crystal	space group	system	theory	remark	result
CdCa3S4	P-43m, #215	-	r2SCAN meta-GGA	-	κL along the highest-κ direction at 300 K (r2SCAN, BTE) 5.50 W m-1 K-1; κL(isotopically pure)/κL(natural) − 1 (r2SCAN, 300 K) 1.2 %
ZnBaOSe	Cmcm, #63	temperature: 300	r2SCAN meta-GGA	-	κL along the highest-κ direction at 300 K (r2SCAN, BTE) 2.99 W m-1 K-1; direction-averaged phonon thermal conductivity of the isotopically pure crystal at 300 K from the Boltzmann transport equation with r2SCAN 2.22 W m-1 K-1; proportion of heat-carrying phonon scattering due to four-phonon interactions in an r2SCAN BTE calculation at 300 K 18.2 %; phonon mean free path at 50% cumulative lattice thermal conductivity at 300 K (BTE, r2SCAN) 10.8 nm; r2SCAN-BTE κl ∥ a at 300 K 2.11 W m-1 K-1; κ_lat,b (300 K, BTE, r2SCAN) 1.50 W m-1 K-1
Y3CuGeSe7	P63	-	r²SCAN+rVV10	-	κL along the highest-κ direction at 300 K (r2SCAN, BTE) 1.52 W m-1 K-1
inverse spinel Mg2SnO4	Imma	-	r2SCAN meta-GGA	-	κL along the highest-κ direction at 300 K (r2SCAN, BTE) 29.16 W m-1 K-1
GaInCu2Te4	I-4, #82	-	r2SCAN meta-GGA	-	κL along the highest-κ direction at 300 K (r2SCAN, BTE) 7.93 W m-1 K-1
Ca4Al2Si2O11	C2	-	r2SCAN meta-GGA	-	κL along the highest-κ direction at 300 K (r2SCAN, BTE) 3.83 W m-1 K-1; κL(isotopically pure)/κL(natural) − 1 (r2SCAN, 300 K) 0.25 %
Cd3MnTe4	I-42m	temperature: 300	r2SCAN meta-GGA	without scattering by spins	κL along the highest-κ direction at 300 K (r2SCAN, BTE) 4.99 W m-1 K-1; direction-averaged phonon thermal conductivity of the isotopically pure crystal at 300 K from the Boltzmann transport equation with r2SCAN 4.96 W m-1 K-1; r2SCAN-BTE κl ∥ a at 300 K 4.99 W m-1 K-1; κ_lat,b (300 K, BTE, r2SCAN) 4.99 W m-1 K-1; phonon thermal conductivity along the c axis at 300 K from r2SCAN Boltzmann transport calculations 4.74 W m-1 K-1
Cd2AsBr	I-42d, #122	-	r²SCAN+rVV10	-	κL along the highest-κ direction at 300 K (r2SCAN, BTE) 0.71 W m-1 K-1
AuRbSe	Cmcm, #63	-	r²SCAN+rVV10	-	κL along the highest-κ direction at 300 K (r2SCAN, BTE) 1.52 W m-1 K-1; increase in lattice thermal conductivity on isotopic purification at 300 K (dispersion-corrected r2SCAN) 0.5 %
GaZnAgTe3	Cm, #8	-	r²SCAN+rVV10	-	κL along the highest-κ direction at 300 K (r2SCAN, BTE) 3.46 W m-1 K-1
WTh3N6	Cmc2_1, #36	-	r2SCAN meta-GGA	-	κL along the highest-κ direction at 300 K (r2SCAN, BTE) 6.57 W m-1 K-1
ScInS3	R3m	temperature: 300	r²SCAN+rVV10	-	κL along the highest-κ direction at 300 K (r2SCAN, BTE) 13.88 W m-1 K-1; direction-averaged phonon thermal conductivity of the isotopically pure crystal at 300 K from the Boltzmann transport equation with r2SCAN 10.02 W m-1 K-1; proportion of heat-carrying phonon scattering due to four-phonon interactions in an r2SCAN BTE calculation at 300 K 8.9 %; phonon mean free path at 50% cumulative lattice thermal conductivity at 300 K (BTE, r2SCAN) 46.0 nm; r2SCAN-BTE κl ∥ a at 300 K 13.88 W m-1 K-1; κ_lat,b (300 K, BTE, r2SCAN) 13.88 W m-1 K-1
Ta2Cd4O9	P-3c1, #165	-	r2SCAN meta-GGA	-	κL along the highest-κ direction at 300 K (r2SCAN, BTE) 3.65 W m-1 K-1
ZnInGaTe4	I-4	-	r²SCAN+rVV10	-	κL along the highest-κ direction at 300 K (r2SCAN, BTE) 4.67 W m-1 K-1
Be4LiP3	Cmcm, #63	temperature: 300	r2SCAN meta-GGA	-	κL along the highest-κ direction at 300 K (r2SCAN, BTE) 17.35 W m-1 K-1; direction-averaged phonon thermal conductivity of the isotopically pure crystal at 300 K from the Boltzmann transport equation with r2SCAN 12.29 W m-1 K-1; proportion of heat-carrying phonon scattering due to four-phonon interactions in an r2SCAN BTE calculation at 300 K 8.7 %; phonon mean free path at 50% cumulative lattice thermal conductivity at 300 K (BTE, r2SCAN) 27.2 nm; r2SCAN-BTE κl ∥ a at 300 K 17.35 W m-1 K-1; κ_lat,b (300 K, BTE, r2SCAN) 9.10 W m-1 K-1
K2Pd3Se4	Fddd	-	r²SCAN+rVV10	-	κL along the highest-κ direction at 300 K (r2SCAN, BTE) 1.50 W m-1 K-1
Ag2ZnSiTe4	I-42m	-	r²SCAN+rVV10	-	κL along the highest-κ direction at 300 K (r2SCAN, BTE) 1.37 W m-1 K-1
Cd2AsI	I-42d, #122	temperature: 300	r2SCAN meta-GGA	-	κL along the highest-κ direction at 300 K (r2SCAN, BTE) 0.62 W m-1 K-1; direction-averaged phonon thermal conductivity of the isotopically pure crystal at 300 K from the Boltzmann transport equation with r2SCAN 0.60 W m-1 K-1; proportion of heat-carrying phonon scattering due to four-phonon interactions in an r2SCAN BTE calculation at 300 K 34.0 %; phonon mean free path at 50% cumulative lattice thermal conductivity at 300 K (BTE, r2SCAN) 19.9 nm; r2SCAN-BTE κl ∥ a at 300 K 0.59 W m-1 K-1; κ_lat,b (300 K, BTE, r2SCAN) 0.59 W m-1 K-1
tetragonal zircon VBiO4	-	-	r2SCAN meta-GGA	-	κL along the highest-κ direction at 300 K (r2SCAN, BTE) 2.51 W m-1 K-1
AlHg2CuTe4	I-4, #82	temperature: 300	r²SCAN+rVV10	-	κL along the highest-κ direction at 300 K (r2SCAN, BTE) 1.20 W m-1 K-1; direction-averaged phonon thermal conductivity of the isotopically pure crystal at 300 K from the Boltzmann transport equation with r2SCAN 1.14 W m-1 K-1; proportion of heat-carrying phonon scattering due to four-phonon interactions in an r2SCAN BTE calculation at 300 K 30.5 %; phonon mean free path at 50% cumulative lattice thermal conductivity at 300 K (BTE, r2SCAN) 79.0 nm; r2SCAN-BTE κl ∥ a at 300 K 1.10 W m-1 K-1; κ_lat,b (300 K, BTE, r2SCAN) 1.10 W m-1 K-1
MoTe2	R3m, #160	-	r²SCAN+rVV10	-	κL along the highest-κ direction at 300 K (r2SCAN, BTE) 25.87 W m-1 K-1
CdSiAsP	I212121	-	r2SCAN meta-GGA	-	κL along the highest-κ direction at 300 K (r2SCAN, BTE) 9.20 W m-1 K-1
GaCu2BSe4	I-4, #82	-	r2SCAN meta-GGA	-	κL along the highest-κ direction at 300 K (r2SCAN, BTE) 5.65 W m-1 K-1
ScCuSrTe3	Pnma, #62	temperature: 300	r2SCAN meta-GGA	-	κL along the highest-κ direction at 300 K (r2SCAN, BTE) 2.21 W m-1 K-1; direction-averaged phonon thermal conductivity of the isotopically pure crystal at 300 K from the Boltzmann transport equation with r2SCAN 1.36 W m-1 K-1; proportion of heat-carrying phonon scattering due to four-phonon interactions in an r2SCAN BTE calculation at 300 K 11.8 %; phonon mean free path at 50% cumulative lattice thermal conductivity at 300 K (BTE, r2SCAN) 11.3 nm; r2SCAN-BTE κl ∥ a at 300 K 1.00 W m-1 K-1; κ_lat,b (300 K, BTE, r2SCAN) 2.21 W m-1 K-1
Er4O4S3	Amm2, #38	-	r2SCAN meta-GGA	-	κL along the highest-κ direction at 300 K (r2SCAN, BTE) 9.78 W m-1 K-1
ThK2S3	C2/m, #12	-	r²SCAN+rVV10	-	κL along the highest-κ direction at 300 K (r2SCAN, BTE) 2.67 W m-1 K-1
AlGaP2	P-4m2, #115	-	r2SCAN meta-GGA	-	κL along the highest-κ direction at 300 K (r2SCAN, BTE) 57.20 W m-1 K-1; κL(isotopically pure)/κL(natural) − 1 (r2SCAN, 300 K) 2.82 %
YMoN2	P-1	temperature: 300	r2SCAN meta-GGA	-	κL along the highest-κ direction at 300 K (r2SCAN, BTE) 18.45 W m-1 K-1; direction-averaged phonon thermal conductivity of the isotopically pure crystal at 300 K from the Boltzmann transport equation with r2SCAN 16.84 W m-1 K-1; proportion of heat-carrying phonon scattering due to four-phonon interactions in an r2SCAN BTE calculation at 300 K 2.9 %; phonon mean free path at 50% cumulative lattice thermal conductivity at 300 K (BTE, r2SCAN) 68.1 nm; r2SCAN-BTE κl ∥ a at 300 K 18.35 W m-1 K-1; κ_lat,b (300 K, BTE, r2SCAN) 15.70 W m-1 K-1
Bi2GeO5	Cmc2_1, #36	-	r2SCAN meta-GGA	-	κL along the highest-κ direction at 300 K (r2SCAN, BTE) 1.91 W m-1 K-1
Al2GaInO6	C2/c, #15	temperature: 300, grain: 1	r2SCAN meta-GGA	-	κL along the highest-κ direction at 300 K (r2SCAN, BTE) 7.70 W m-1 K-1; direction-averaged phonon thermal conductivity of the isotopically pure crystal at 300 K from the Boltzmann transport equation with r2SCAN 6.32 W m-1 K-1; proportion of heat-carrying phonon scattering due to four-phonon interactions in an r2SCAN BTE calculation at 300 K 5.5 %; phonon mean free path at 50% cumulative lattice thermal conductivity at 300 K (BTE, r2SCAN) 47.6 nm; r2SCAN-BTE κl ∥ a at 300 K 5.81 W m-1 K-1; κ_lat,b (300 K, BTE, r2SCAN) 5.41 W m-1 K-1
Li3P	P6_3/mmc, #194	-	r²SCAN+rVV10	-	κL along the highest-κ direction at 300 K (r2SCAN, BTE) 3.77 W m-1 K-1
SrLu2S4	Pnma	-	r2SCAN meta-GGA	-	κL along the highest-κ direction at 300 K (r2SCAN, BTE) 4.50 W m-1 K-1